First-principles data

formula, symmetry, case, functional, remark, result
non-crystalline Ga2O3, -, "Ga atom (bonded to 4 O; 3.49 Å from the defect) at an O vacancy (charge 0; the missing O was bonded to 3 Ga; nearest metals Ga at 1.5 Å, Ga at 1.6 Å, Ga at 2.2 Å, Ga at 3.4 Å and Ga at 3.5 Å)", r²SCAN, "such values missed their lab check; a learned potential made the glass; the sign means little, as η is near 1", ⁷¹Ga NMR quadrupolar coupling parameter C_Q 13.1 MHz; asymmetry parameter of the nuclear quadrupole interaction 0.93
third transition state in the aqueous cleavage of the Si-N bond of Si(NHSiH3)2F-NHSiH3 (a cluster model of silicon nitride) by HF with H3PO4, -, "3 further explicit waters, etchant at 1 mol/L, its parts already together, associative path; at this point: Si-O forms", ωB97M-V/SMD//B3LYP-D4, -, Wiberg bond index (WBI) for the Si-N bond to the departing group 0.55; net atomic charge of the silicon centre from intrinsic atomic orbitals 1.86 e; IAO partial charge of the leaving nitrogen atom -0.93 e; Wiberg index of the developing Si···O bond 0.08
rutile-phase TiO2 containing 1 Pb in place of Ti and 1 vacant O site per 8 formula units, -, "lowest-energy config. found, stress = 0, SG Cm, ideal rutile axes, a ≤ b", GGA-PBEsol, not checked against measurements; the rutile cell is partly reconstructed; undoped rutile TiO2 comes out much too soft; includes local shifts around the defects, polar displacement parallel to a averaged over titanium sites 0.004 Å; mean polar displacement Δ_Ti along b 0.004 Å; site-averaged Ti polar displacement δc 0.102 Å
(110)-oriented tungsten with 10.6 × 10¹⁴ fluorine atoms/cm² added to its bare surface, -, "recoil ejection of F from the surface, 0.85 nm² slab at 0 K, outermost F launched along the outward normal, 2 bonds to substrate W", r²SCAN, -, mean length of its F-W bonds to the surface (before the kick) 2.10 Å; atoms-in-molecules (AIM) charge on the kicked F before the impulse -0.63 e; mean Bader charge on the bonded W neighbors before the kick 0.54 e
amorphous Ga-Zn oxide (Ga:Zn = 1:5), -, "O vacancy (charge +1; the missing O was bonded to 4 Zn; nearest metals Zn at 1.5 Å, Zn at 2.0 Å, Zn at 2.0 Å, Zn at 2.9 Å and Zn at 3.5 Å)", LAK on r²SCAN geometries, not checked against measurements; a learned potential made the glass; this form is never the stable one in HSE06, "RMS field spread σB of the whole In, Ga and H EPR hyperfine pattern about its center of gravity 0.3 mT; rms width of the whole ESR spectrum from In, Ga and H hyperfine coupling with the dominant nucleus omitted 0.2 mT; spin participation ratio (as a fraction of a cell of about 150 atoms) 0.085"
pristine Ru(0001), -, "surface Ru atom (bonded to 9 Ru, and to N and Mo of the adsorbate; 0.2 Å above the adsorbate-free surface's top heavy atom; one of 3 alike) beside intact adsorbed Mo(NMe2)4, surface coverage 0.99 nm⁻²", r²SCAN on r²SCAN+rVV10 geometries, -, "ground-state q_Bader(Ru) 0.04 e; final-state partial charge on Ru from Bader analysis, including the charge of the core hole -0.24 e; max–min spread in initial-state Ru 3d5/2 chemical shifts among like atoms 0.06 eV"
HF on clean Cu(110), -, 0.93 intact molecules per nm², r²SCAN+rVV10, -, shortest bond length between an F atom of the adsorbate and an Cu atom of the surface 2.35 Å; largest adsorption-induced change in F-H bond length 0.026 Å
gas-phase dissociation Mo(NtBu)2(OH) → Mo(NtBu)(OH) + NtBu, -, -, r²SCAN-D4//ωB97X-D3(BJ), not checked against measurements, dissociation energy at 0 K 4.43 eV
Bi substituting for Te in free-standing monolayer 2H-MoTe2, -, -, HSE, "such sites, shapes and spins missed their lab check", "d(Bi–Mo) to the nearest neighbour at q = -1 2.84 Å; Bader (QTAIM) charge of the Bi atom, q = -1 0.00 e"
bare TiN(100), -, "reaction Et2S2 → C2H5S* + C2H5S* (Et2S2 = diethyl disulfide), 1.16 nm² cell, gas at 10 Pa", transition-state theory on r²SCAN+rVV10, this method missed its lab check on sticking probabilities; an upper limit; no saddle was found, log10 of the reactive sticking probability at 250 °C 0.0
gas-phase reaction MoCl5(OiPr) → MoCl5 + OiPr, -, -, a collision-limit estimate on CCSD(T)//PBE0-D3(BJ), not checked against measurements, log10 of an upper bound on the high-pressure rate constant in s⁻¹ at 200 °C -3.6; log10 of an upper bound on the high-pressure rate constant in s⁻¹ at 300 °C 0.5; log10 of an upper bound on the high-pressure rate constant in s⁻¹ at 400 °C 3.4
a 4-atom Ir cluster on Rh(111), -, "lowest form found, unreacted with the surface", r²SCAN+rVV10, this method missed its lab check; the slab's magnetism may be an artefact, "−E_form per atom of the adsorbed cluster, relative to isolated adatoms (positive = stable) 0.92 eV; E_detach (one atom to an isolated adatom) 1.48 eV; E_f/atom, referenced to the bulk metal 1.50 eV; per-atom atomization energy of the supported cluster, to free atoms and the bare surface 6.08 eV; energy required to break up into separate 2- and 2-atom clusters on the surface 1.90 eV"
"(111)-oriented CoSi2 with a bare surface ending in the atomic planes Si, Co, Si", -, "N atom (bonded to 2 C and Hf, and to Si of the surface; one of 3 alike) of intact adsorbed HfCp(NMe2)3, surface coverage 0.91 nm⁻²", r²SCAN ΔSCF on r²SCAN+rVV10 geometries, not checked against measurements, "ΔEB(N 1s) relative to gas-phase CpHf(NMe2)3 (N bound to 2 C and Hf), with Φ of the adsorbate-free surface added to the adsorbate's EB 1.68 eV; initial-state part of the N 1s shift (relative to N bonded to 2 C and Hf in gaseous HfCp(NMe2)3, after adding the adsorbate-free surface's work function) 3.83 eV; final-state (screening) part of the N 1s shift (relative to N bonded to 2 C and Hf in gaseous HfCp(NMe2)3, after adding the adsorbate-free surface's work function) -2.15 eV"
fourth transition state in the aqueous cleavage of the Si-O bond of Si(OH)3-OSiH3 (a cluster model of SiO2) by HF with acetic acid, -, "3 further explicit waters, etchant at 1 mol/L, its parts already together, associative path; at this point: Si-O breaks", ωB97M-V/SMD//B3LYP-D4, -, Wiberg bond index (WBI) for the Si-O bond to the departing group 0.19; net atomic charge of the silicon centre from intrinsic atomic orbitals 1.96 e; IAO partial charge of the leaving oxygen atom -0.87 e
NbAs, I41md, "free-standing 1.77 nm thick (001) film, 12 atomic layers, unlike faces with the top one Nb-terminated, with 8.3 O atoms/nm² adsorbed in an ordered layer on the top face, 300 K, current along the more conductive in-plane <100> axis", RPBE on rescaled r²SCAN geometries, not checked against measurements, "Sharvin conductance per unit width 5.46 G₀/nm; Sharvin conductance per unit area 0.238 ×10¹⁵ S/m²; ballistic conductance per unit area normalised by its bulk value 4.44; bulk-normalized conductivity (CRTA, same τ as bulk) 4.06; ballistic conductance relative to the clean film along the same crystal direction 0.882"
elementary step Si2H6* → 2SiH3* on CoSi(100) (Co/Si-terminated), -, -, optB88-vdW//rev-vdW-DF2, the same calculation in rev-vdW-DF2 missed its lab check; it probably has a faster way to split, activation barrier relative to the adsorbed reactant 0.49 eV; ETS relative to the gas-phase reactant -1.56 eV
cleavage of the CFI2–Cl bond in gas-phase CFClI2, -, -, PBE0-D3(BJ)//ωB97X-D3(BJ), not checked against measurements, dissociation energy at 0 K 3.03 eV
O solute atom at the [001] symmetric tilt Σ5 (310) grain boundary in face-centred cubic Ir, -, areal solute density 1/0.94 nm⁻², r²SCAN, not checked against measurements, "free-surface segregation energy, ΔE_seg^FS, relative to substitutional solute in bulk Ir, with the solute where cleavage leaves it (negative = segregation favored) -3.38 eV"
LiPdAl2, Fm-3m, r2SCAN lattice parameters and atomic positions, LAK + Boltzmann transport with a constant mean free path, the same calculation in r2SCAN missed its lab check, Hall carrier density at 295 K from the absolute value of the average Hall coefficient 2.67 ×10²² cm⁻³; Hall mobility per nm of mean free path at 295 K 2.16 cm² V⁻¹ s⁻¹
"Ru(EtCp)2 adsorbed on 4H-SiC(0001), with one H on each top Si atom", -, 1.02 intact molecules per nm², HSE06-D3//r²SCAN+rVV10, not checked against measurements, binding energy to the surface (negative if bound) -0.79 eV
bare Co(0001) surface, -, "reaction MoO2Cl2 → MoO2Cl* + Cl* at a full inhibitor layer of acetylacetone (enol) (bound by Hacac → C5H7O2* + ½ H2; 2.7 per nm²), 10 Pa gas pressure, 1.47 nm² cell", transition-state theory on rev-vdW-DF2//r²SCAN+rVV10, "not checked against measurements; from a constrained structure, not a true saddle; the adsorbed precursor is ionized, so this holds only at about one per cell; the top may be a constrained point on the way into the layer; with estimated vibrations", "lg(k/s⁻¹) for the reaction starting from the adsorbed state, 400 °C 8.1"
gas-phase reaction MoCl5 → MoCl4 + Cl, -, -, PBE0-D3(BJ), -, bond strength as the dissociation enthalpy at T = 298 K 181.7 kJ mol⁻¹; reaction entropy at a temperature of 298 K and a pressure of 1 bar 137 J/(mol K)
TaC, Fm-3m, Mn atom occupying a Ta lattice site (Mn_{Ta}), RPBE on r²SCAN geometries, not checked against measurements, solution energy of Mn relative to bulk Mn and bulk Ta 2.13 eV
isolated neutral Fe–Ta diatomic system, -, "lowest-energy state found, with respect to the isolated atoms", scalar-relativistic CCSD(T), not checked against measurements, interaction energy ΔE_int at 0.35 Å 6892.3 eV; interaction energy ΔE_int at 0.4 Å 4654.8 eV; interaction energy ΔE_int at 0.8 Å 370.5 eV; interaction energy ΔE_int at 0.9 Å 208.9 eV
"TaN(100) (cubic, clean, distorted)", -, "surface Ta atom (bonded to 5 N, and to Si of the adsorbate; 0.6 Å below the adsorbate-free surface's top heavy atom) beside reacted SiHCl3 (split into Cl2HSi (on Ta) and Cl (on Ta)), surface coverage 0.65 nm⁻²", r²SCAN ΔSCF on r²SCAN+rVV10 geometries, "its lab check passed, but had no case like this; the thin slab distorts; the surface is metastable, as it has a lower form; the slab is probably too thin, so it may be 0.4 eV off; other products may be lower", Ta 4f7/2 core-level shift with respect to the substrate line -0.40 eV; initial-state contribution to the Ta 4f7/2 core-level shift relative to the substrate peak -0.52 eV; final-state relaxation term in BE(Ta 4f7/2) − BE(substrate Ta 4f7/2) 0.12 eV
gaseous MoCl2Br2, -, name: dibromodichloromolybdenum, B2GP-PLYP-D3(BJ)//ωB97X-D3(BJ), "the singlet is spin-contaminated, so the true gap is probably about twice this", relative electronic energy of the singlet (triplet = 0) 0.35 eV
isolated neutral As–La diatomic system, -, "lowest electronic state found, head-on collision, vs. center-of-mass energy", scalar-relativistic Hartree-Fock, not checked against measurements, internuclear separation at closest approach for E = 1000 eV 0.678 Å; internuclear separation at closest approach for E = 3000 eV 0.477 Å
gaseous TeCl4, -, name: tellurium tetrachloride, ωB97M-V//ωB97X-D3(BJ), -, proportion of Cl 3p character in the vertically ionised molecular orbital 77 %; proportion of Te 5p character in the vertically ionised molecular orbital 11 %; proportion of Te 5s character in the vertically ionised molecular orbital 10 %; root-mean-square radius of the orbital emptied on vertical ionisation 2.4 Å
"indium zinc oxide (amorphous, 1 In per 2 Zn)", -, "H atom (neighbours Zn at 1.66 Å (which has 4 O), Zn at 1.78 Å (3 O); nearest O at 2.28 and 2.42 Å) at interstitial H (charge 0; as H on metal; nearest metals Zn at 1.7 Å, Zn at 1.8 Å, In at 2.8 Å, Zn at 2.9 Å and Zn at 3.3 Å)", LAK on r²SCAN geometries, a learned potential made the glass; the structure isn't a minimum in HSE06; this form is never the stable one in HSE06, isotropic part of the ¹H hyperfine tensor 505 MHz; ¹H hyperfine interaction along the principal axis of weakest coupling 504 MHz; A_mid(¹H) (hyperfine principal value of intermediate magnitude) 505 MHz; principal value of A(¹H) with the largest magnitude 507 MHz
gaseous BH2(NCO), -, name: (isocyanato)borane, r²SCAN-D4//ωB97X-D3(BJ), not checked against measurements, IP_vert 10.66 eV; first adiabatic ionization energy 10.28 eV; adiabatic electron affinity 0.46 eV; E(neutral) − E(anion) at the anion's equilibrium geometry 0.54 eV
gaseous RuOCl3, -, name: trichlorooxoruthenium, CCSD(T)//ωB97X-D3(BJ), not checked against measurements, IP_vert 9.90 eV; first adiabatic ionization energy 9.76 eV; electron affinity (vertical) 3.49 eV; adiabatic electron affinity 3.91 eV; E(neutral) − E(anion) at the anion's equilibrium geometry 4.04 eV
CsCl-type RuAl(110) / about 10 Å of melt-quenched Ti2ON / CsCl-type RuAl(110) junction, -, "energetically most favorable of 3 small supercell samples, bottom-to-top layer order, in-plane alignment with close-packed rows parallel", LAK + Landauer transport, the same calculation in r2SCAN missed its lab check on sharp joins of pure metals; a learned potential made the glass; the film is partly ordered, AR 8.14 fΩ m²; mean electron reflection probability 91.7 %; G/A (Landauer) 0.1127 ×10¹⁵ S/m²